Computed values

We ran r²SCAN on a free-standing 0.46 nm thick (10-10) film of Al$_{3}$Ir (P6$_{3}$/mmc) (4 atomic layers, symmetric Al termination) (remark: not checked against measurements; partly reconstructed from the ideal cut) and found that its formation energy per atom relative to the bulk compound at 0 K (chemical potential of excess atoms taken from aluminum metal) is 0.628 eV atom⁻¹ and its excess energy per unit nominal surface area at 0 K with metallic aluminum as the reference for surplus atoms is 1.52 J m-2. We ran PBE0-D3(BJ)/SMD//B3LYP-D4 on the aqueous cleavage of the Si-O bond of SiF3-OSi(OH)2F (a cluster model of SiO2) by HF with H3O⁺ (3 further explicit waters, etchant at 1 mol/L, its parts already together, associative path) (remark: this method missed its lab check) and found that its TS4 Gibbs energy ΔG referenced to the separate reactants at 25 °C (Si–O bond rupture) is 41.5 kJ/mol and its free energy of the product complex with respect to the isolated reactants at 25 °C is 31.3 kJ/mol. When Zr-site La ($\mathrm{La_{Zr}}$) in ZrSiO$_{4}$ (I4$_{1}$/amd) (charge +1, spin 1, about C1 symmetry, nucleus: Si with 4 O at 1.60 to 1.65 Å, 1.65 Å from the atom with the most spin) is calculated with HSE06 (remark: the defect's images may have set the spin's place), the spin density integrated over the atom's Voronoi cell is -0.008 electrons, the net s-electron spin within the atom's projector augmented-wave sphere is -0.003 electrons, the PAW-sphere p spin population of the atom is -0.007 electrons and the N$_{d}$↑ − N$_{d}$↓ in the atom's PAW sphere is 0.001 electrons. We ran HSE06 on Si on Ga's site next to a vacancy of P in zinc-blende GaP (F-43m) (charge -1, spin 1/2, about C1 symmetry, nucleus: P with 4 Ga at 2.35 to 2.39 Å, 2.39 Å from the atom with the most spin) (remark: a lower, rearranged state exists) and found that its spin density integrated over the atom's Voronoi cell is 0.060 electrons, its net s-electron spin within the atom's projector augmented-wave sphere is 0.006 electrons, its PAW-sphere p spin population of the atom is 0.023 electrons and its N$_{d}$↑ − N$_{d}$↓ in the atom's PAW sphere is 0.003 electrons. When the gas-phase ligand exchange Ti(N(CH3)2)2Cl2 + SiH3N(CH3)2 → Ti(N(CH3)2)3Cl + SiH3Cl is calculated with transition-state theory with Eckart tunneling on PBE0-D3(BJ)//ωB97X-D3(BJ) (remark: not checked against measurements), the log10 k at 100 °C (high-pressure limit, k in cm³ molecule⁻¹ s⁻¹) is -25.2, the log10 k at 200 °C (high-pressure limit, k in cm³ molecule⁻¹ s⁻¹) is -23.5, the log10 k at 300 °C (high-pressure limit, k in cm³ molecule⁻¹ s⁻¹) is -22.3 and the log10 k at 400 °C (high-pressure limit, k in cm³ molecule⁻¹ s⁻¹) is -21.5. When the band of the bend of SiH bonded to three Si (2 modes per cell) at the reacting site after the step H2O(g) → OH* + H* (at the two atoms of one dimer (bare Si and bare Si)) on clean Si(001)-2×1 (2.4 nm² cell) is calculated with r²SCAN+rVV10 (remark: not checked against measurements; the product may have lower forms), the out-of-plane IR intensity per cell is 0.6 km/mol. When Mg on Si's site next to Mg on Si's site in 4H-SiC (P63mc) (4H polytype, charge 0, spin 2, on the hexagonal site of Si and the quasi-cubic site of Si, about C1 symmetry, nucleus: Si with 4 C at 1.84 to 1.88 Å, 3.89 Å from the atom with the most spin) is calculated with PBEsol on HSE06 geometries (remark: a state with opposed spins is lower; the ground state is unsure), the spin density integrated over the atom's Voronoi cell is 0.015 electrons. We ran r²SCAN+rVV10//rev-vdW-DF2 on the elementary step Al(CH$_{3}$)$_{2}$Cl* → Al(CH$_{3}$)Cl* + CH$_{3}$* over Al/Cu-terminated CuAl$_{2}$(101) (θ phase) (remark: this method puts whole depositions too far uphill) and found that its reaction energy with each species adsorbed separately is -0.02 eV. When Si-substituted cubic BN (F-43m) ([Si] = 1.3×10²¹ cm⁻³, 1.56% of B sites) (periodic neutral impurities, r2SCAN lattice of the undoped host, spin-orbit coupling neglected) is calculated with r²SCAN (remark: the same calculation in HSE06 missed its lab check), the m*$_{opt}$ (undoped host, rigid bands, same electron concentration) is 0.417 m0 and the unscreened plasma energy E$_{p}$ for an equal density of conduction electrons in the frozen band structure of the undoped crystal is 2.10 eV. We ran r²SCAN+rVV10 on the band of the torsion of CH3 bonded to Si (the lower in wavenumber of 2 such; one mode per cell) at the reacting site after the step SiMe3Cl → SiMe3* + Cl* on clean α-Al$_{2}$O$_{3}$(0001) surface (slab model with a cell area of 1.4 nm²) (remark: such values missed their lab check in r2SCAN+rVV10; other bonds also changed, which the equation doesn't show; the product may have lower forms) and found that its harmonic vibrational frequency is 315 cm-1 and its vibrational wavenumber in the harmonic approximation with hydrogen exchanged for deuterium is 225 cm-1. When the aqueous cleavage of the Ge-O bond of Ge(GeH3)3-OH (a cluster model of germanium) by HF2⁻ (3 further explicit waters, etchant at 1 mol/L, an alternative to the lowest path found, associative path) is calculated with r²SCAN-D4/SMD//B3LYP-D4 (remark: this method missed its lab check; rough, as a constrained structure stands in for a saddle), the Gibbs free energy barrier at 25 °C (largest rise from the reactants or any preceding minimum) is 46.7 kJ/mol. We ran rev-vdW-DF2 on an ordered monolayer of the thiol C6H5F9S (R-SH → RS* + H*, R = 1H,1H,2H,2H-perfluorohexyl, H* on a surface anion) on bare monoclinic ZrO2(-111) (remark: this kind of calculation missed its lab check; at one density or more, protons moved, so the layer isn't quite the equation's product) and found that its surface density that minimises the energy per molecule, of the two values 2.25 and 3.38 is 2.25 molecules/nm². We ran optB88-vdW//rev-vdW-DF2 on the reaction Cu(P(CH3)3)Cp(g) + 25/4 O2(g) → Cu(s) + P(CH3)3(g) + 5 CO2(g) + 5/2 H2O(g) (remark: this method missed its lab check, putting depositions too far uphill) and found that its ΔE$_{elec}$ of reaction is -26.81 eV, its free energy change of the reaction at 200 °C, 1 bar of each gas is -27.24 eV, its free energy change of the reaction at 300 °C, 1 bar of each gas is -27.37 eV and its free energy change of the reaction at 400 °C, 1 bar of each gas is -27.49 eV. We ran CCSD(T)//ωB97X-D3(BJ) on the homogeneous gas reaction in which NiCl$_{2}$ and In(CH$_{3}$)$_{3}$ swap ligands to yield Ni(CH$_{3}$)Cl and In(CH$_{3}$)$_{2}$Cl (remark: not checked against measurements) and found that its enthalpy of reaction at 298 K is -2.0 kJ/mol. When Ga-site Ir ($\mathrm{Ir_{Ga}}$) in GaN (q = +1, S = 1/2, approximate Cs symmetry) is calculated with PBEsol on HSE06 geometries, the total spin-up minus spin-down population of the Ga atoms is 0.08 electrons, the total spin-up minus spin-down population of the Ir atoms is 0.51 electrons and the total spin-up minus spin-down population of the N atoms is 0.41 electrons. When adsorbed AlClI$_{2}$ on Al-terminated NiAl(100) is calculated with RPBE//rev-vdW-DF2 (remark: the same calculation in rev-vdW-DF2 missed its lab check on binding energies; some starts fell apart, so it may be short-lived), the Gibbs free energy change on adsorption (harmonic) at 200 °C and 10 Pa is -0.71 eV, the Gibbs free energy change on adsorption (harmonic) at 300 °C and 10 Pa is -0.44 eV and the Gibbs free energy change on adsorption (harmonic) at 400 °C and 10 Pa is -0.18 eV. We ran r²SCAN on an O atom (bonded to 3 In and 1 Zn; 3.00 Å from the defect) at an O vacancy (charge +2; the missing O was bonded to 4 Zn; nearest metals Zn at 1.9 Å, Zn at 2.2 Å, Zn at 2.4 Å, Zn at 2.7 Å and Zn at 2.9 Å) in amorphous In-Ga-Zn oxide (In:Ga:Zn = 1:1:2) (remark: not checked against measurements; a learned potential made the glass; without the cell's charged background, about 0.2 eV higher per unit of positive charge; with the core hole its sign may differ) and found that its O 1s binding energy shift in the initial-state approximation, relative to the O mean in the pristine film is 0.44 eV and its initial-state oxygen 1s core-electron binding energy minus that of the same atom without the defect is 0.11 eV. When VSi2 (P6222) (C40 structure, in shear on (0001) along [-12-10], other stresses relaxed) is calculated with r²SCAN, the normal strain ε$_{n}$ across the shear plane at γ = 1.4% is 0.0 %, the normal strain ε$_{n}$ across the shear plane at γ = 3.5% is 0.1 %, the normal strain ε$_{n}$ across the shear plane at γ = 7% is 0.2 %, the normal strain ε$_{n}$ across the shear plane at γ = 10.5% is 0.5 %, the normal strain ε$_{n}$ across the shear plane at γ = 14% is 0.8 % and the normal strain ε$_{n}$ across the shear plane at γ = 17.5% is 1.4 %. We ran ωB97M-V//ωB97X-D3(BJ) on the gas-phase protolysis Ta(CH3)3Cl2 + CH3OH → Ta(CH3O)(CH3)2Cl2 + CH4 and found that its Eckart tunnelling factor κ at 100 °C for the highest TS is 2.7, its Eckart tunnelling factor κ at 200 °C for the highest TS is 1.8, its Eckart tunnelling factor κ at 300 °C for the highest TS is 1.5 and its Eckart tunnelling factor κ at 400 °C for the highest TS is 1.3. We ran RPBE on AlAs (F$\bar{4}$3m) ([221] tensile deformation with full transverse and shear relaxation) (remark: the same calculation in r2SCAN missed its lab check) and found that its ideal tensile strength σ$_{ideal}$ at the first Cauchy stress maximum is 12.4 GPa. When one CO molecule in amorphous As2Se3 (at one cell's bottleneck, centred 2.24 Å from the nearest atom of the undisturbed glass, closest contact C to As 2.77 Å) is calculated with r²SCAN on r²SCAN+rVV10 geometries (remark: not checked against measurements; a learned potential made the glass; one of the path's saddles is unconfirmed, so the barrier may be too low; a lower path may be missing), the permeation barrier (highest point on the lowest-barrier path through the glass, relative to the free gas) is 1.14 eV and the migration barrier from the lowest-energy site to the highest saddle point on the most favorable path through the glass is 1.05 eV. When vacancy-assisted Ag migration in VN (P$\bar{6}$m2) (on the N sublattice, in a pair with one N vacancy) is calculated with r²SCAN (remark: not checked against measurements; the host rearranges differently round the pair and the lone vacancy), the solute–vacancy binding energy (positive = attractive) is 0.99 eV. When the reaction RuCl2(CO)3* → RuCl2(CO)2* + CO* on Ru/Si-terminated CsCl-type RuSi(110) precovered with 5.1 Cl per nm² (periodic surface cell of 0.97 square nanometres) is calculated with rev-vdW-DF2 (remark: this method missed its lab check on clean surfaces' barriers; the saddle has no imaginary mode on a rigid slab; the layer rearranges into a higher form than its reference, and a lower one may exist), the energy of the activated complex relative to the reactant in the gas phase is -1.45 eV and the transition-state destabilization relative to the clean surface, both energies referenced to the gas (positive = less stable) is 1.20 eV. We ran r²SCAN+rVV10 on a C atom (in a molecule with no bond to the surface; bonded to 3 H and Si; one of 3 alike) of intact adsorbed SiMe3(NEt2) on Ru(0001), with a full layer of H in fcc hollows (coverage 0.99 per nm²) (remark: at best metastable, as a reacted form is lower) and found that its d(C–H) is 1.09 Å, its d(C–Si) is 1.87 Å and its vertical offset Δz from the highest non-H atom of the pre-adsorption surface is 6.7 Å. When an O atom (bonded to 1 In, 1 Ga and 2 Zn; 3.81 Å from the defect) at an O vacancy holding two H (charge +2; as one H on metal and a hydroxyl; the missing O was bonded to 2 Ga and 2 Zn; nearest metals Zn at 1.5 Å, Ga at 1.9 Å, Zn at 2.2 Å, Ga at 2.3 Å and Ga at 3.3 Å) in a-InGaZnO (In:Ga:Zn = 1:3:2) is calculated with r²SCAN (remark: such values missed their lab check; a learned potential made the glass), the ¹⁷O quadrupole coupling constant (C_Q) is 2.74 MHz and the electric field gradient asymmetry parameter is 0.73. When interstitial oxygen near the interfaces of a HfO$_{2}$/SiO$_{2}$ bilayer dielectric on Si(110) (0.9 Å into the amorphous SiO2 from interface 3, the second interface of SiO2 with HfO2, bonded to 1 Hf + 1 O + 1 Si at charge 0, bonded to 1 Hf + 1 Si at charge -2) is calculated with HSE06 (remark: one site in one model; one charge is only metastable; includes a wider rearrangement of the stack; not converged with the cell's size; this method missed its lab check), the energy of the 0/-2 charge transition level above the valence-band maximum of silicon is -0.18 eV, the CTL (0/-2) depth below the Si CBM is 1.31 eV, the (0/-2) charge transition level above the VBM of amorphous HfO$_{2}$ is 2.41 eV, the E$_{c}$ − E(0/-2), amorphous HfO$_{2}$ is 3.15 eV, the (0/-2) charge transition level above the VBM of amorphous SiO$_{2}$ is 3.12 eV and the E$_{c}$ − E(0/-2), amorphous SiO$_{2}$ is 4.36 eV. When the reaction Pt(CH3)2(cod)(g) + 6 H2(g) → Pt(s) + 5/2 C2H4(g) + 5 CH4(g) (cod: 1,5-cyclooctadiene) is calculated with rev-vdW-DF2 (remark: this method missed its lab check, putting depositions too far uphill), the ΔE$_{elec}$ of reaction is -4.03 eV, the free energy change of the reaction at 200 °C, 1 bar of each gas is -4.46 eV, the free energy change of the reaction at 300 °C, 1 bar of each gas is -4.69 eV and the free energy change of the reaction at 400 °C, 1 bar of each gas is -4.89 eV. We ran r²SCAN on r²SCAN+rVV10 geometries on a C atom (in C10H26MoN3O; bonded to 3 H and C; one of 6 alike) of the adsorbed product of the step O-Mo(NtBu)2(NMe2)* + H2O → O-Mo(NtBu)(NHtBu)(NMe2)(OH)* (earlier: Mo(NtBu)2(NMe2)2 binds at O-H and loses NMe2 as HNMe2) on hydroxylated α-cristobalite SiO$_{2}$(101) (single silanols, 4.9 OH/nm²) (surface coverage 0.61 nm⁻²) (remark: the product may have lower forms) and found that its ground-state partial charge on C from Bader analysis is 0.00 e, its Bader charge on C in the core-hole state, including the charge of the hole is -1.10 e, its gain in QTAIM electron population of the adsorbate due to the core hole (exaggerates the charge transfer) is 0.10 and its range (max − min) of C 1s shifts over like atoms in the initial-state approximation is 0.45 eV. We ran PBEsol on r²SCAN+rVV10 geometries on an orthorhombic (Pca2_1) Hf$_{0.5}$Zr$_{0.5}$O$_{2}$(001) ferroelectric capacitor with Ta-terminated TaC(111) electrodes at zero bias (8 cation planes thick, ordered alloy, rock-salt TaC strained to fit the film, abrupt single-domain model, polarization counted from cubic fluorite, polarized from bottom to top, with one O moved from the film's outermost layer into the electrode at the top interface, one per 79 Å², neutral cell) (remark: the same calculation in r2SCAN+rVV10 missed its lab check; an electrode reconstructed; the defect may be spread over several sites) and found that its film-to-electrode O transfer energy ΔE is 2.87 eV. When an O atom (bonded to 3 In and 1 Zn; 2.61 Å from the defect) at an O vacancy with one H 4.1 Å away (charge +1; as H on metal; the missing O was bonded to 4 In; the metals nearest to the vacant site are In at 2.2 Å, In at 2.3 Å, In at 2.5 Å, In at 2.7 Å and Zn at 2.9 Å) in amorphous indium zinc oxide with an atomic In:Zn ratio of 5:1 is calculated with r²SCAN (remark: not checked against measurements; a learned potential made the glass; without the cell's charged background, about 0.2 eV higher per unit of positive charge; with the core hole its sign may differ), the O 1s binding energy shift in the initial-state approximation, relative to the O mean in the pristine film is 0.47 eV and the initial-state oxygen 1s core-electron binding energy minus that of the same atom without the defect is 0.17 eV. We ran DD-RSH-CAM on Mg at an interstitial site ($\mathrm{Mg_{i}}$) in α-SnO (remark: an unsure finite-size correction; a lower state may be missing; a less sure level; a charge may not be stable; the host's gap may be too wide; this method missed its lab check) and found that its ε(+2/+1) − E$_{v}$ is 0.28 eV and its ε(+1/0) − E$_{v}$ is 0.42 eV. When the ligand transfer O* + CH3COCl → O-CO(CH3)* + Cl*, which hands Cl to a top Mo atom (originally bonded to 6 O) on clean α-MoO$_{3}$(010) (in-plane supercell area: 1.29 nm2) is calculated with RPBE//r²SCAN+rVV10 (remark: not checked against measurements; the slab may be too thin), the adsorption energy of the unreacted molecule (negative = exothermic) is 0.29 eV and the energy change from the separated reactants to the product is 1.58 eV.